DFT results

At the HSE06 hybrid DFT level, hexagonal Li2O2 shows a ΔHf of -1.4 eV/atom. Experiment gives it a formation enthalpy of -640 kJ/mol.

According to r2SCAN+D4, monoclinic WOBr2Cl2 [C2/m] has a ΔHf of -1.2 eV/atom.

According to r2SCAN+rVV10, vacancy-ordered double perovskite Rb2TiBr6 has a ΔHf of -1.7 eV/atom. Measurements on it find a formation enthalpy of -1517 kJ/mol.

At the r2SCAN meta-GGA level, hexagonal RbZnAs [P-6m2] shows a ΔHf of -0.6 eV/atom.

According to r2SCAN meta-GGA, antiperovskite Sr3GeO [Pnma] has a ΔHf of -1.6 eV/atom.

At the r2SCAN+rVV10 level, tetragonal Rb3PdH3 [P4/mmm] shows a ΔHf of -0.3 eV/atom.

At the r2SCAN meta-GGA level, rhombohedral Rb(AsF3)(BF4) [R3] shows a ΔHf of -2.8 eV/atom.

According to HSE06+D3, CaMgAsI [R-3m] has a ΔHf of -1.4 eV/atom.

At the HSE06 hybrid DFT level, monoclinic Rb2GaCl7 [P2_1/m] shows a ΔHf of -1.4 eV/atom.

According to r2SCAN meta-GGA, orthorhombic ReOs [Pmma] has a ΔHf of -0.1 eV/atom.

At the r2SCAN meta-GGA level, tetragonal YbOs2P2 [I4/mmm] shows a ΔHf of -0.8 eV/atom.

According to r2SCAN+rVV10, tetragonal CsRb2OBr [P4/mmm] has a ΔHf of -1.5 eV/atom.